Calculated properties

crystal; space group; system; functional; remark; result
amorphous indium gallium zinc oxide with an atomic ratio of In:Ga:Zn = 2:1:3; -; O atom (neighbours Zn at 1.90 Å (which has 4 O), Zn at 1.99 Å (5 O), In at 2.18 Å (5 O), Ga at 2.19 Å (5 O)), defect-free, quenched sample 2, 1 eV broadening, energy scale calibrated to ZnO's measured peak; r2SCAN with half a core hole; "not checked against measurements; a learned potential made the glass"; "O K-edge absorption cross section at the 1st of 2 peaks 1.13 Mb; σ_abs at O K-edge peak 2 of 2 1.05 Mb"
Mg3CdTe4; P-43m; Al on Cd's site, an ordered alloy, in the growth that favours it most, with chemical potentials relative to the elements of 0 eV for Al and -0.08 eV for Cd; r2SCAN+rVV10 with HSE06 band edges; not checked against measurements; "E_form at the VBM (q = +1) -1.34 eV; E_form at the VBM (q = -1) 3.87 eV; formation energy with the Fermi level at midgap 0.04 eV"
m-zirconium(IV) oxide; -; O self-interstitial paired with Zr-site Ti (Oᵢ–Ti_Zr), charge -1, spin 1/2, about C1 symmetry, nucleus: O with 3 Zr at 2.06 to 2.12 Å, 4.46 Å from the atom with the most spin; HSE06; this charge is never the stable one; p-orbital spin population in the atom's PAW sphere 0.015 electrons
Ge (germanium); -; substitutional Hg (HgGe), at the measured lattice, charge 0, spin 1, about C3v symmetry, nucleus: Ge with 4 Ge at 2.44 to 2.45 Å, 6.24 Å from the atom with the most spin, mean of 3 alike; PBEsol on HSE06 geometries; "the ground state is unsure; probably depends on the cell's size; sensitive to the k-mesh"; Voronoi spin population of the atom 0.019 electrons
adsorbed AlI on the Al-terminated ZrAl₃(110) slab in the D0₂₃ structure; -; -; rev-vdW-DF2; this method missed its lab check on binding energies; "ΔG_ads (harmonic approximation, 200 °C, 10 Pa) -0.81 eV; ΔG_ads (harmonic approximation, 300 °C, 10 Pa) -0.56 eV; ΔG_ads (harmonic approximation, 400 °C, 10 Pa) -0.32 eV"
gallium zinc oxide (amorphous, 1 Ga per 1 Zn); -; "Zn atom (bonded to 4 O; 3.51 Å from the defect) at interstitial H (charge -1; as H on metal; nearest metals Zn at 1.7 Å, Zn at 1.7 Å, Ga at 3.1 Å, Ga at 3.2 Å and Ga at 3.4 Å)"; r²SCAN; "not checked against measurements; a learned potential made the glass; usually not the lowest form at this charge; without the cell's charged background, about 0.2 eV higher per unit of positive charge; with the core hole its sign may differ"; "Zn 1s binding energy shift without final-state effects, relative to the Zn average in the defect-free film 0.33 eV; change in the atom's initial-state Zn 1s binding energy on introducing the defect -0.16 eV"
bare m-HfO₂(1̄11); -; "band of the C-H stretch of CH3 bonded to N (the lower in wavenumber of 2 such; one mode per cell) at the reacting site after the step SiMe2(NMe2)2 → SiMe2(NMe2)* + NMe2*, 1.3 nm² cell"; PBEsol; "such values missed their lab check in r2SCAN+rVV10; the product may have lower forms"; ν̃_harm 3007 cm-1
gas-phase dissociative electron attachment e⁻ + Hf(SiCl3)(NMe2)3 → Hf(NMe2)3 + SiCl3⁻; -; -; r2SCAN-D4//ωB97X-D3(BJ); not checked against measurements; thermochemical onset at 0 K 0.65 eV
gas-phase ligand exchange Ti(CH3)2Cp2 + AlH3 → TiH(CH3)2Cp + AlH2Cp; -; -; transition-state theory with Eckart tunneling on PBE0-D3(BJ)//ωB97X-D3(BJ); not checked against measurements; "log10(k∞/cm³ molecule⁻¹ s⁻¹) at 100 °C -19.0; log10(k∞/cm³ molecule⁻¹ s⁻¹) at 200 °C -18.0; log10(k∞/cm³ molecule⁻¹ s⁻¹) at 300 °C -17.2; log10(k∞/cm³ molecule⁻¹ s⁻¹) at 400 °C -16.7"
a single Au adatom at a B step (with a triangular microfacet) of Re(0001); -; -; transition-state theory on r2SCAN+rVV10; "this method missed its lab check on barriers; only a scale, as the barrier is under 3 kT"; "hopping rate per path for step descent at 100 °C 4.4e+10 s⁻¹; hopping rate per path for step descent at 250 °C 9.6e+10 s⁻¹; hopping rate per path for step descent at 400 °C 1.5e+11 s⁻¹"
gallium zinc oxide (amorphous, 5 Ga per 1 Zn); -; "Ga atom (bonded to 4 O; 3.89 Å from the defect) at an O vacancy holding one H (charge -1; as H on metal; the missing O was bonded to 2 Ga and 1 Zn; nearest metals Ga at 1.6 Å, Ga at 1.6 Å, Zn at 2.3 Å, Ga at 2.9 Å and Ga at 3.1 Å)"; r²SCAN; "such values missed their lab check; a learned potential made the glass; metals trap two of the electrons"; "⁷¹Ga QCC (C_Q) -9.8 MHz; asymmetry parameter η of the electric field gradient tensor 0.58"
BN; F-43m; Cr on B's site, charge -1, spin 2, about Cs symmetry, nucleus: B with 4 N at 1.49 to 1.59 Å, 2.6 Å from the atom with the most spin, mean of 4 alike; HSE06; in a test radical the isotropic part was over 25% off the all-electron value; "smallest-magnitude principal value of the ¹¹B hyperfine tensor 1.29 MHz; intermediate-magnitude principal value of the ¹¹B hyperfine tensor 1.68 MHz; largest-magnitude principal value of A(¹¹B) 5.19 MHz; core-polarization contribution to the ¹¹B isotropic hyperfine coupling constant -0.09 MHz"
bare Au(111); -; "surface Au atom (bonded to 9 Au, and to Cl of the adsorbate; level with the adsorbate-free surface's top heavy atom; one of 3 alike) beside the adsorbed product of the step TiCl4 → TiCl3* + Cl*, coverage 0.86 per nm²"; PBEsol ΔSCF on r2SCAN+rVV10 geometries; "its lab check passed, but had no case like this; the real surface's full reconstruction is left out; the product may have lower forms"; "Au 4f7/2 core-level binding energy (CLBE, Fermi-level reference, aligned to one measured peak) 83.55 eV; Au 4f7/2 CLS relative to the substrate component -0.39 eV"
formation of WOF₃ and SiCl₃F from WOF₄ and SiCl₃ via gas-phase abstraction; -; -; r2SCAN-D4//ωB97X-D3(BJ); "the same calculation in ωB97M-V missed its lab check on activation energies; strong spin-orbit coupling is left out"; ΔH‡(298 K) relative to separated reactants on the doublet surface 13.9 kJ mol⁻¹
a shorted capacitor of polar (Pca21) HfO2 (001) between Mo(110) electrodes; -; 8 cation planes thick, bcc Mo strained to fit the film, abrupt single-domain model, polarization counted from cubic fluorite, with 1 O added for each outermost cation at its top interface, polarized toward the top interface, at the interface that the polarization points toward; r2SCAN+rVV10; not checked against measurements; "interfacial O–Mo contact density (O in the film, Mo in the electrode) 31.8 per nm²; minimum distance between O in the film and Mo in the electrode 2.05 Å; average O–Mo contact length (O in the film, Mo in the electrode) 2.22 Å; interfacial Hf–Mo contact density (Hf in the film, Mo in the electrode) 28.0 per nm²; minimum distance between Hf in the film and Mo in the electrode 2.94 Å; average Hf–Mo contact length (Hf in the film, Mo in the electrode) 3.38 Å"
NiCp2 adsorbed on Al-terminated Ni2Al3(10-11); -; -; rev-vdW-DF2; this method missed its lab check; "adsorption energy E_ads (negative = bound) -1.91 eV; formation energy relative to Ni(s), CH₄(g) and H₂(g) 11.00 eV"
short-circuited TaN(111)/Pca2_1-Hf₀.₅Zr₀.₅O₂(001)/TaN(111) heterostructure with each electrode terminated by its Ta plane; -; 10 cation planes thick, ordered alloy, rock-salt TaN strained to fit the film, abrupt single-domain model, polarization counted from cubic fluorite; LDA on r2SCAN+rVV10 geometries; "the same calculation in r2SCAN+rVV10 missed its lab check; an electrode reconstructed; includes any change in the interface's bonding"; electron barrier change ΔΦn upon polarization switching (away from the electrode minus toward it) -0.71 eV
cubic W (wolfram); Im3̄m, No. 229; rhenium atoms randomly occupying tungsten lattice sites, 25.0 per 100 lattice sites; PBEsol; -; "crystal density 20.0 g/cm^3; volumetric strain with respect to the ideal crystal with an equal number of sites (error bar of at least 0.5 percentage points) -1.4 %"
hydroxyl-terminated α-Al₂O₃(0001), 15.3 bridging OH per nm²; -; "reaction O-H* + O-HfCl3* → (O)2HfCl2* + HCl (later ligand exchange; following O-H* + HfCl4 → O-HfCl3* + HCl; the grafted Hf is bonded to one O and two OH of the surface), 1.37 nm² cell"; r2SCAN+rVV10; "this method missed its lab check on barriers; a lower path may exist; the path ends above the lowest product, and the step's own rise may be far lower"; overall barrier height, largest energy difference between any state and a later, higher one, counting desorption 2.18 eV
bixbyite yttrium sesquioxide; -; Y-site Al (AlY), charge +2, spin 1, on the Y site with 6 O at a mean 2.28 Å, about C2 symmetry, nucleus: Y with 6 O at 2.21 to 2.37 Å, 2.32 Å from the atom with the most spin, mean of 2 alike; DD-PBE0 on HSE06 geometries; -; Voronoi spin population of the atom -0.007 electrons
Si(001)-2×1 without spectator adsorbates; -; band of the Si-Cl stretch of Cl bonded to Si (one mode per cell) at the reacting site before the step Cl* + H* → HCl(g) (at the two atoms of one dimer (Si-Cl and C-H)), 2.4 nm² cell; PBEsol; -; average bond length for the stretching mode 2.080 Å
hydroxylated β-Ga₂O₃(010) surface with 5.8 terminal and 5.8 bridging OH groups per nm²; -; "O atom (in C2H6GaO3; bonded to 2 O; accepting an H bond from O) of the adsorbed product of the step O-GaMe2* + O3 → O-GaMe(OOOMe)* (earlier: GaMe3 binds at O-H and loses Me as CH4), coverage 0.73 per nm²"; r2SCAN on r2SCAN+rVV10 geometries; the product may have lower forms; ground-state Bader charge of O -0.10 e
cubic Ir (iridium); Fm3̄m, No. 225; (111) cleavage through a layer of substitutional Te on Ir sites, 3.91 Te per nm² or 1 per 4 primitive cells of the plane, neutral cell, cut between atomic planes 2.22 Å apart; r²SCAN; -; "traction at a rigid opening displacement of 0.25 Å 26.5 GPa; traction at a rigid opening displacement of 0.45 Å 30.3 GPa; traction at a rigid opening displacement of 0.65 Å 27.7 GPa; traction at a rigid opening displacement of 0.9 Å 21.9 GPa; traction at a rigid opening displacement of 1.4 Å 11.2 GPa; traction at a rigid opening displacement of 2.2 Å 3.42 GPa"
HfB2; P6/mmm; Mg on Hf's site; RPBE on r2SCAN geometries; "not checked against measurements; may not be converged with the cell's size"; solution energy of Mg relative to bulk Mg and bulk Hf 2.50 eV